{"formula": "Zr2Mo4C3As3", "sg": "C2/c", "xc": "DFT (r2SCAN)", "unscreened plasma frequency [eV]": 2.55, "rms band velocity at the Fermi level [×10⁵ m/s]": 2.86, "resistivity–mean free path product (ρλ) [×10⁻¹⁶ Ω m²]": 23.1, "ħω_p,min [eV]": 2.16, "maximum plasma energy ħω_p [eV]": 2.97, "best-axis ρλ [×10⁻¹⁶ Ω m²]": 18.4}
{"formula": "BaNiZn2Ga", "sg": "P4/mmm", "xc": "DFT (r2SCAN)", "unscreened plasma frequency [eV]": 3.55, "rms band velocity at the Fermi level [×10⁵ m/s]": 4.37, "resistivity–mean free path product (ρλ) [×10⁻¹⁶ Ω m²]": 19.0, "ħω_p,min [eV]": 3.26, "maximum plasma energy ħω_p [eV]": 4.05, "best-axis ρλ [×10⁻¹⁶ Ω m²]": 14.6}
{"formula": "La2Sb", "sg": "I4/mmm", "xc": "r²SCAN+rVV10", "unscreened plasma frequency [eV]": 2.98, "rms band velocity at the Fermi level [×10⁵ m/s]": 3.49, "resistivity–mean free path product (ρλ) [×10⁻¹⁶ Ω m²]": 21.8, "ħω_p,min [eV]": 1.72, "maximum plasma energy ħω_p [eV]": 3.44, "best-axis ρλ [×10⁻¹⁶ Ω m²]": 16.9}
{"formula": "ZnIn3", "sg": "P4/mmm", "xc": "DFT (r2SCAN)", "unscreened plasma frequency [eV]": 9.74, "rms band velocity at the Fermi level [×10⁵ m/s]": 14.9, "resistivity–mean free path product (ρλ) [×10⁻¹⁶ Ω m²]": 7.99, "ħω_p,min [eV]": 9.15, "maximum plasma energy ħω_p [eV]": 10.03, "best-axis ρλ [×10⁻¹⁶ Ω m²]": 7.67}
{"formula": "Sr3Pd2Sn3", "sg": "Cmcm", "xc": "DFT (r2SCAN)", "unscreened plasma frequency [eV]": 3.08, "rms band velocity at the Fermi level [×10⁵ m/s]": 3.63, "resistivity–mean free path product (ρλ) [×10⁻¹⁶ Ω m²]": 21.2, "ħω_p,min [eV]": 2.54, "maximum plasma energy ħω_p [eV]": 3.79, "best-axis ρλ [×10⁻¹⁶ Ω m²]": 14.5}
{"formula": "SmCoGe2", "sg": "Cmcm", "xc": "DFT (r2SCAN)", "unscreened plasma frequency [eV]": 4.49, "rms band velocity at the Fermi level [×10⁵ m/s]": 5.66, "resistivity–mean free path product (ρλ) [×10⁻¹⁶ Ω m²]": 14.1, "ħω_p,min [eV]": 2.65, "maximum plasma energy ħω_p [eV]": 5.48, "best-axis ρλ [×10⁻¹⁶ Ω m²]": 9.68}
{"formula": "AuSe2Br", "sg": "Cm", "xc": "r²SCAN+rVV10", "unscreened plasma frequency [eV]": 0.58, "rms band velocity at the Fermi level [×10⁵ m/s]": 2.70, "resistivity–mean free path product (ρλ) [×10⁻¹⁶ Ω m²]": 460, "ħω_p,min [eV]": 0.24, "maximum plasma energy ħω_p [eV]": 0.75, "best-axis ρλ [×10⁻¹⁶ Ω m²]": 328}
{"formula": "Cs2PtAs", "sg": "Amm2", "xc": "r²SCAN+rVV10", "unscreened plasma frequency [eV]": 1.58, "rms band velocity at the Fermi level [×10⁵ m/s]": 3.45, "resistivity–mean free path product (ρλ) [×10⁻¹⁶ Ω m²]": 75.6, "ħω_p,min [eV]": 0.17, "maximum plasma energy ħω_p [eV]": 2.59, "best-axis ρλ [×10⁻¹⁶ Ω m²]": 32.4}
{"formula": "Pd4Au4Sn", "sg": "I4/mmm", "xc": "DFT (r2SCAN)", "unscreened plasma frequency [eV]": 5.68, "rms band velocity at the Fermi level [×10⁵ m/s]": 7.53, "resistivity–mean free path product (ρλ) [×10⁻¹⁶ Ω m²]": 12.4, "ħω_p,min [eV]": 4.72, "maximum plasma energy ħω_p [eV]": 6.10, "best-axis ρλ [×10⁻¹⁶ Ω m²]": 11.3}
{"formula": "Tb2FeGa8", "sg": "P4/mmm", "xc": "DFT (r2SCAN)", "unscreened plasma frequency [eV]": 3.70, "rms band velocity at the Fermi level [×10⁵ m/s]": 5.55, "resistivity–mean free path product (ρλ) [×10⁻¹⁶ Ω m²]": 21.4, "ħω_p,min [eV]": 3.55, "maximum plasma energy ħω_p [eV]": 3.77, "best-axis ρλ [×10⁻¹⁶ Ω m²]": 20.6}
{"formula": "La4RuAg", "sg": "C2/c", "xc": "DFT (r2SCAN)", "unscreened plasma frequency [eV]": 2.06, "rms band velocity at the Fermi level [×10⁵ m/s]": 2.31, "resistivity–mean free path product (ρλ) [×10⁻¹⁶ Ω m²]": 28.5, "ħω_p,min [eV]": 1.87, "maximum plasma energy ħω_p [eV]": 2.17, "best-axis ρλ [×10⁻¹⁶ Ω m²]": 25.8}
{"formula": "SrMgIr2Ga2", "sg": "P-3m1", "xc": "DFT (r2SCAN)", "unscreened plasma frequency [eV]": 4.12, "rms band velocity at the Fermi level [×10⁵ m/s]": 6.14, "resistivity–mean free path product (ρλ) [×10⁻¹⁶ Ω m²]": 18.5, "ħω_p,min [eV]": 1.90, "maximum plasma energy ħω_p [eV]": 4.87, "best-axis ρλ [×10⁻¹⁶ Ω m²]": 13.7}
{"formula": "Ni15RhAl4", "sg": "P4/mmm", "xc": "DFT (r2SCAN)", "unscreened plasma frequency [eV]": 3.40, "rms band velocity at the Fermi level [×10⁵ m/s]": 2.64, "resistivity–mean free path product (ρλ) [×10⁻¹⁶ Ω m²]": 13.3, "ħω_p,min [eV]": 2.68, "maximum plasma energy ħω_p [eV]": 3.71, "best-axis ρλ [×10⁻¹⁶ Ω m²]": 11.3}
{"formula": "Ni3As", "sg": "Cmcm", "xc": "DFT (r2SCAN)", "unscreened plasma frequency [eV]": 3.54, "rms band velocity at the Fermi level [×10⁵ m/s]": 2.91, "resistivity–mean free path product (ρλ) [×10⁻¹⁶ Ω m²]": 12.5, "ħω_p,min [eV]": 3.06, "maximum plasma energy ħω_p [eV]": 4.20, "best-axis ρλ [×10⁻¹⁶ Ω m²]": 8.69}
{"formula": "TiTa2Cr", "sg": "P4/mmm", "xc": "DFT (r2SCAN)", "unscreened plasma frequency [eV]": 5.76, "rms band velocity at the Fermi level [×10⁵ m/s]": 3.99, "resistivity–mean free path product (ρλ) [×10⁻¹⁶ Ω m²]": 6.25, "ħω_p,min [eV]": 4.17, "maximum plasma energy ħω_p [eV]": 6.40, "best-axis ρλ [×10⁻¹⁶ Ω m²]": 4.92}
{"formula": "NiPtAu2", "sg": "R3m", "xc": "DFT (r2SCAN)", "unscreened plasma frequency [eV]": 5.75, "rms band velocity at the Fermi level [×10⁵ m/s]": 6.94, "resistivity–mean free path product (ρλ) [×10⁻¹⁶ Ω m²]": 10.8, "ħω_p,min [eV]": 3.51, "maximum plasma energy ħω_p [eV]": 6.60, "best-axis ρλ [×10⁻¹⁶ Ω m²]": 8.11}
{"formula": "PtAg5", "sg": "Cmmm", "xc": "DFT (r2SCAN)", "unscreened plasma frequency [eV]": 6.73, "rms band velocity at the Fermi level [×10⁵ m/s]": 10.9, "resistivity–mean free path product (ρλ) [×10⁻¹⁶ Ω m²]": 12.6, "ħω_p,min [eV]": 6.36, "maximum plasma energy ħω_p [eV]": 6.90, "best-axis ρλ [×10⁻¹⁶ Ω m²]": 11.7}
{"formula": "double perovskite Ba2DyReO6", "xc": "DFT (r2SCAN)", "unscreened plasma frequency [eV]": 1.69, "rms band velocity at the Fermi level [×10⁵ m/s]": 2.00, "resistivity–mean free path product (ρλ) [×10⁻¹⁶ Ω m²]": 35.5}
{"formula": "SrPd3Be2", "sg": "P6/mmm", "xc": "DFT (r2SCAN)", "unscreened plasma frequency [eV]": 5.11, "rms band velocity at the Fermi level [×10⁵ m/s]": 7.44, "resistivity–mean free path product (ρλ) [×10⁻¹⁶ Ω m²]": 15.0, "ħω_p,min [eV]": 3.76, "maximum plasma energy ħω_p [eV]": 7.08, "best-axis ρλ [×10⁻¹⁶ Ω m²]": 8.55}
{"formula": "Sc3Ti3In2", "sg": "Pm", "xc": "DFT (r2SCAN)", "unscreened plasma frequency [eV]": 1.90, "rms band velocity at the Fermi level [×10⁵ m/s]": 2.49, "resistivity–mean free path product (ρλ) [×10⁻¹⁶ Ω m²]": 36.8, "ħω_p,min [eV]": 1.68, "maximum plasma energy ħω_p [eV]": 2.06, "best-axis ρλ [×10⁻¹⁶ Ω m²]": 30.2}
{"formula": "V4Mn5Ga", "sg": "P4/mmm", "xc": "DFT (r2SCAN)", "unscreened plasma frequency [eV]": 2.96, "rms band velocity at the Fermi level [×10⁵ m/s]": 3.71, "resistivity–mean free path product (ρλ) [×10⁻¹⁶ Ω m²]": 24.6, "ħω_p,min [eV]": 0.16, "maximum plasma energy ħω_p [eV]": 3.62, "best-axis ρλ [×10⁻¹⁶ Ω m²]": 16.4}
{"formula": "CaGe", "sg": "Cmcm", "xc": "DFT (r2SCAN)", "unscreened plasma frequency [eV]": 2.41, "rms band velocity at the Fermi level [×10⁵ m/s]": 3.74, "resistivity–mean free path product (ρλ) [×10⁻¹⁶ Ω m²]": 35.0, "ħω_p,min [eV]": 1.61, "maximum plasma energy ħω_p [eV]": 2.94, "best-axis ρλ [×10⁻¹⁶ Ω m²]": 27.9}
{"formula": "Y2ZrGa9", "sg": "P4/mmm", "xc": "DFT (r2SCAN)", "unscreened plasma frequency [eV]": 5.49, "rms band velocity at the Fermi level [×10⁵ m/s]": 8.07, "resistivity–mean free path product (ρλ) [×10⁻¹⁶ Ω m²]": 14.5, "ħω_p,min [eV]": 5.32, "maximum plasma energy ħω_p [eV]": 5.56, "best-axis ρλ [×10⁻¹⁶ Ω m²]": 14.1}
{"formula": "ZrAuZn", "sg": "P-6m2", "xc": "DFT (r2SCAN)", "unscreened plasma frequency [eV]": 5.29, "rms band velocity at the Fermi level [×10⁵ m/s]": 5.98, "resistivity–mean free path product (ρλ) [×10⁻¹⁶ Ω m²]": 10.7, "ħω_p,min [eV]": 3.74, "maximum plasma energy ħω_p [eV]": 7.48, "best-axis ρλ [×10⁻¹⁶ Ω m²]": 5.38}
{"formula": "Ti2NbMo2", "sg": "R-3m", "xc": "DFT (r2SCAN)", "unscreened plasma frequency [eV]": 3.98, "rms band velocity at the Fermi level [×10⁵ m/s]": 3.11, "resistivity–mean free path product (ρλ) [×10⁻¹⁶ Ω m²]": 10.5, "ħω_p,min [eV]": 3.87, "maximum plasma energy ħω_p [eV]": 4.18, "best-axis ρλ [×10⁻¹⁶ Ω m²]": 10.1}
{"formula": "Pd3Au4In", "sg": "Immm", "xc": "DFT (r2SCAN)", "unscreened plasma frequency [eV]": 5.92, "rms band velocity at the Fermi level [×10⁵ m/s]": 7.84, "resistivity–mean free path product (ρλ) [×10⁻¹⁶ Ω m²]": 11.9, "ħω_p,min [eV]": 5.26, "maximum plasma energy ħω_p [eV]": 6.25, "best-axis ρλ [×10⁻¹⁶ Ω m²]": 10.7}
{"formula": "Pd6Ge2Si", "sg": "P-62m", "xc": "DFT (r2SCAN)", "unscreened plasma frequency [eV]": 4.65, "rms band velocity at the Fermi level [×10⁵ m/s]": 7.62, "resistivity–mean free path product (ρλ) [×10⁻¹⁶ Ω m²]": 17.8, "ħω_p,min [eV]": 4.45, "maximum plasma energy ħω_p [eV]": 5.03, "best-axis ρλ [×10⁻¹⁶ Ω m²]": 14.8}
{"formula": "Fe2RhCu", "sg": "I4/mmm", "xc": "DFT (r2SCAN)", "unscreened plasma frequency [eV]": 6.05, "rms band velocity at the Fermi level [×10⁵ m/s]": 5.68, "resistivity–mean free path product (ρλ) [×10⁻¹⁶ Ω m²]": 9.06, "ħω_p,min [eV]": 5.97, "maximum plasma energy ħω_p [eV]": 6.10, "best-axis ρλ [×10⁻¹⁶ Ω m²]": 8.66}
{"formula": "Cr2Ni9Al", "sg": "P4/mmm", "xc": "DFT (r2SCAN)", "unscreened plasma frequency [eV]": 3.02, "rms band velocity at the Fermi level [×10⁵ m/s]": 1.99, "resistivity–mean free path product (ρλ) [×10⁻¹⁶ Ω m²]": 13.7, "ħω_p,min [eV]": 2.42, "maximum plasma energy ħω_p [eV]": 3.28, "best-axis ρλ [×10⁻¹⁶ Ω m²]": 11.3}
{"formula": "VMnRuSi", "sg": "F-43m", "xc": "DFT (r2SCAN)", "unscreened plasma frequency [eV]": 1.96, "rms band velocity at the Fermi level [×10⁵ m/s]": 3.38, "resistivity–mean free path product (ρλ) [×10⁻¹⁶ Ω m²]": 46.3}
{"formula": "LaNi3In6", "sg": "Pmmn", "xc": "DFT (r2SCAN)", "unscreened plasma frequency [eV]": 3.68, "rms band velocity at the Fermi level [×10⁵ m/s]": 4.95, "resistivity–mean free path product (ρλ) [×10⁻¹⁶ Ω m²]": 18.7, "ħω_p,min [eV]": 2.58, "maximum plasma energy ħω_p [eV]": 4.57, "best-axis ρλ [×10⁻¹⁶ Ω m²]": 12.1}
{"formula": "ordered ScIn0.5Ga0.5", "sg": "P4/mmm", "xc": "DFT (r2SCAN)", "unscreened plasma frequency [eV]": 3.79, "rms band velocity at the Fermi level [×10⁵ m/s]": 4.27, "resistivity–mean free path product (ρλ) [×10⁻¹⁶ Ω m²]": 16.2, "ħω_p,min [eV]": 3.60, "maximum plasma energy ħω_p [eV]": 3.88, "best-axis ρλ [×10⁻¹⁶ Ω m²]": 15.0}